Calculated properties

In2Ga2N3As [Pmm2], on the lattice of In2Al2N3As / PBEsol (remark: without LO-TO splitting) / top optical phonon 566 cm⁻¹
MoSbAs [#12] / r2SCAN (remark: without LO-TO splitting) / top optical phonon 261 cm⁻¹
Hf2Ta2CN [Cmmm] / PET-OMAD-S (machine-learned potential) / shear modulus (Hill average) 130.4 GPa / Young's modulus (Hill average) 326.8 GPa / Poisson's ratio (Hill average) 0.253 / longitudinal speed of sound in a polycrystal 5.267 km/s / transverse speed of sound in a polycrystal 3.030 km/s / elastic Debye temperature 410.7 K
Cd$_3$STe$_2$ [#156] / PBEsol / energy of formation -0.43 eV per atom